Calculated properties

Crystal; Symmetry; System; Method; Remark; Result
gaseous FeCpH(CO); -; name: carbonyl(cyclopentadienyl)hydridoiron; binary-encounter-Bethe (BEB) theory on G0W0 levels//ωB97X-D3(BJ); not checked against measurements; "⟨σ_ion v⟩ for Maxwellian electrons at kT_e = 2 eV 6.8e-16 m³/s; ⟨σ_ion v⟩ for Maxwellian electrons at kT_e = 3 eV 4.6e-15 m³/s; ⟨σ_ion v⟩ for Maxwellian electrons at kT_e = 5 eV 2.6e-14 m³/s; ⟨σ_ion v⟩ for Maxwellian electrons at kT_e = 10 eV 1.3e-13 m³/s"
CdSe; F-43m, cubic; pure shear stress on the (111) plane in the [11-2] direction; r²SCAN; -; "shear stress based on instantaneous area at a shear strain γ of 21% 1.41 GPa; shear stress based on instantaneous area at a shear strain γ of 24.5% 1.52 GPa; shear stress based on instantaneous area at a shear strain γ of 28% 1.61 GPa; shear stress based on instantaneous area at a shear strain γ of 31.5% 1.71 GPa; shear stress based on instantaneous area at a shear strain γ of 35% 1.81 GPa; shear stress based on instantaneous area at a shear strain γ of 38.5% 1.90 GPa"
the reaction CH3CH2I* → CH2CH2I* + H* on Mo(110) precovered with 1.7 C6H6 per nm²; -; 1.75 nm² cell; optB88-vdW//rev-vdW-DF2; "the same calculation in rev-vdW-DF2 missed its lab check on clean surfaces' barriers; the clean surface's value is doubtful; the saddle is mainly another motion than the bond's breaking; a reactant or product has no intact minimum; the clean surface's cell may differ in width; further bonds break past the saddle"; ΔE_TS relative to the clean surface (gas-phase reference for both) 0.00 eV
Si(111), with one Br on each top Si atom; -; etch step (*Si)3SiBr + H2O(g) → (*Si)3Si(OH) + HBr(g) (H2O replacing Br), 1.15 nm² cell; transition-state theory on rev-vdW-DF2//r2SCAN+rVV10; "r2SCAN+rVV10 missed its lab check on barriers; a higher saddle may lie on the way"; "log10 of the rate of passage through the TS in s⁻¹ per free site from the gas-phase reactant at 1 Torr and 25 °C -21.4; log10 of the rate of passage through the TS in s⁻¹ per free site from the gas-phase reactant at 1 Torr and 250 °C -11.7; log10 of the rate of passage through the TS in s⁻¹ per free site from the gas-phase reactant at 1 Torr and 600 °C -6.4; log₁₀[k(25 °C)/s⁻¹] for reaction from the adsorbed complex -15.3"
wurtzite AlN with Y on 16.7% of the cation sites, with the dopants confined to every second basal plane; -; stress-free, Al40Y8N48 cell, uniform polarization reversal through the layered hexagonal structure; LDA; not checked against measurements; "ferroelectric switching barrier 216.8 meV per formula unit; end-point energy difference of the switching path (final minus initial) at fixed dopant arrangement -0.1 meV per formula unit"
restructured amorphous SiO2 surface bearing OH groups following uptake of 1.4 HF per nm²; -; 1.45 nm² surface cell; HSE06//r2SCAN+rVV10; "a rebuilt layer, which a real surface needn't reach; one patch of a glass that a learned potential made"; modification-induced vacuum level shift, measured against the potential deep inside the slab 0.77 eV
TaN; P-62m, hexagonal; aluminum diffusing by the vacancy mechanism, replacing tantalum, with a tantalum-site vacancy as its partner; r²SCAN; -; "Bader charge of Al in the lowest-energy configuration 2.51 e; μ(Al) in the lowest-energy state 0 Bohr magnetons; relaxation volume in the lowest-energy state -6.9 Å3; shortest Al–N interatomic distance in the most stable configuration 2.11 Å"
Au; Fm-3m, cubic; Be solute atom at an Au lattice site, coherent TB on (111),; r2SCAN (VASP); "not checked against measurements; a lower structure may be missing"; "E_seg at the site nearest the fault plane, negative for binding 0.009 eV; segregation energy at the lowest-energy site near the fault (negative = bound) 0.000 eV"